First-principles data

Cd4Hg2S3Se3 in P-3m1 by r2SCAN => ρ 7.450 g/cm3, average nearest-neighbour interatomic distance 2.777 Å, unit-cell parameter a 3.960 Å, c lattice constant 19.43 Å, average distance from the Hg site to its 6 nearest neighbors 2.791 Å
Ge2Sb2Se5 in Cm by r2SCAN => ρ 5.419 g/cm3, average nearest-neighbour interatomic distance 2.620 Å, unit-cell parameter a 12.74 Å, b 5.706 Å, c lattice constant 8.975 Å, angle between the a and c axes of the conventional cell 132.6 °
Fe3Na3GeO8 in P2/m, #10 by PBEsol => ρ 4.492 g/cm3, average nearest-neighbour interatomic distance 2.014 Å, unit-cell parameter a 5.133 Å, b 5.833 Å, c lattice constant 5.664 Å, angle between the a and c axes of the conventional cell 107.7 °
CuPt-ordered GaP0.5As0.5 by PBEsol => ρ 4.777 g/cm3, average nearest-neighbour interatomic distance 2.378 Å
GaReMg4 in F-43m, #216 by PBEsol => ρ 5.467 g/cm3, average nearest-neighbour interatomic distance 2.806 Å, unit-cell parameter a 7.542 Å, average distance from the Mg site to its 6 nearest neighbors 2.667 Å
LuScAl2O6 in I-42m by PBEsol => ρ 6.434 g/cm3, average nearest-neighbour interatomic distance 1.927 Å, unit-cell parameter a 5.128 Å, c lattice constant 7.261 Å
CuZnO2 in P4/mmm, #123 by PBEsol (remark: doubtful) => ρ 7.098 g/cm3
alpha-cristobalite GeO2 in P41212 by PBE => ρ 3.663 g/cm3, average nearest-neighbour interatomic distance 1.765 Å, unit-cell parameter a 5.096 Å, c lattice constant 7.306 Å, shortest Ge nearest-neighbor distance 1.765 Å; vs experimental value: a = 4.99, c = 7.06 Å (α-cristobalite type); GeO2 (tetragonal, P42/mnm): density = 6.24 g/cm³
Co3Ir3MoTa in Pm, #6 by PBE => ρ 15.88 g/cm3, average nearest-neighbour interatomic distance 2.601 Å, unit-cell parameter a 5.372 Å, b 4.290 Å, c lattice constant 5.387 Å, angle between the a and c axes of the conventional cell 119.8 °
Mg3ZnO4 in Pm-3m by PBE => ρ 4.297 g/cm3, average nearest-neighbour interatomic distance 2.138 Å, unit-cell parameter a 4.276 Å, shortest Zn nearest-neighbor distance 2.138 Å
GaBAs2 in R3m, #160 by PBEsol => ρ 5.335 g/cm3, average nearest-neighbour interatomic distance 2.170 Å, unit-cell parameter a 3.677 Å, c lattice constant 18.38 Å, avg. 1NN shell distance (As site) 2.229 Å
HfZrN in Cmmm by PBE => ρ 9.909 g/cm3, average nearest-neighbour interatomic distance 2.247 Å, unit-cell parameter a 7.545 Å, b 7.685 Å, c lattice constant 3.280 Å, average distance from the Zr site to its 3 nearest neighbors 2.271 Å
Al3Os2C in Pmn2_1, #31, P = 8 GPa by PBE => ρ 9.462 g/cm3, average nearest-neighbour interatomic distance 2.225 Å, average distance from the Al site to its 3 nearest neighbors 2.345 Å
ordered HgSe0.5Te0.5 in P-4m2, #115 by PBE => ρ 7.455 g/cm3, average nearest-neighbour interatomic distance 2.773 Å, unit-cell parameter a 4.582 Å, c lattice constant 6.448 Å, average distance from the Hg site to its 4 nearest neighbors 2.803 Å
ReSSe in P-6m2, #187 by PBE+D3(BJ) => ρ 9.263 g/cm3, average nearest-neighbour interatomic distance 2.465 Å, unit-cell parameter a 3.158 Å, c lattice constant 12.34 Å, average distance from the Re site to its 6 nearest neighbors 2.465 Å
wurtzite MgO in P6_3mc, #186 by PBEsol => ρ 2.828 g/cm3, average nearest-neighbour interatomic distance 1.974 Å, unit-cell parameter a 3.301 Å, c lattice constant 5.015 Å, shortest Mg nearest-neighbor distance 1.974 Å; vs experimental value: MgO (periclase, Fm-3m): density = 3.57 g/cm³ (ceramic, 298 K)
ordered Mo0.5W0.5Se2 in P-6m2, #187 by rev-vdW-DF2 => ρ 8.004 g/cm3, average nearest-neighbour interatomic distance 2.540 Å, unit-cell parameter a 3.302 Å, c lattice constant 13.09 Å, average distance from the Se site to its 3 nearest neighbors 2.540 Å
Hf2N2O in P-3m1, #164 by r2SCAN => ρ 11.36 g/cm3, average nearest-neighbour interatomic distance 2.151 Å, unit-cell parameter a 3.489 Å, c lattice constant 5.561 Å, average distance from the O site to its 12 nearest neighbors 2.641 Å
FeMnSr2O6 in P4/mmm, #123 by PBE => ρ 5.555 g/cm3, average nearest-neighbour interatomic distance 2.081 Å, unit-cell parameter a 3.850 Å, c lattice constant 7.703 Å, average distance from the Fe site to its 6 nearest neighbors 1.922 Å
Cu3Co3FeCr in P-4m2, #115 by PBEsol => ρ 9.104 g/cm3, average nearest-neighbour interatomic distance 2.466 Å, unit-cell parameter a 3.505 Å, c lattice constant 7.058 Å, average distance from the Cr site to its 12 nearest neighbors 2.473 Å
SiGe7 in P-43m by PBE => ρ 4.751 g/cm3, average nearest-neighbour interatomic distance 2.462 Å, unit-cell parameter a 5.724 Å, average distance from the Ge site to its 4 nearest neighbors 2.483 Å
SnPdAuIn in P3m1, #156 by PBEsol => ρ 10.72 g/cm3, average nearest-neighbour interatomic distance 2.734 Å, unit-cell parameter a 4.186 Å, average distance from the Pd site to its 8 nearest neighbors 2.738 Å
CoMoSi in F-43m, #216 by PBEsol => ρ 7.338 g/cm3, average nearest-neighbour interatomic distance 2.378 Å, unit-cell parameter a 5.492 Å, average distance from the Mo site to its 4 nearest neighbors 2.378 Å
Fe2Co3Pd3 in Fmmm by PBEsol => ρ 10.17 g/cm3, average nearest-neighbour interatomic distance 2.591 Å, unit-cell parameter a 7.304 Å, b 7.355 Å, c lattice constant 7.388 Å, average distance from the Pd site to its 12 nearest neighbors 2.598 Å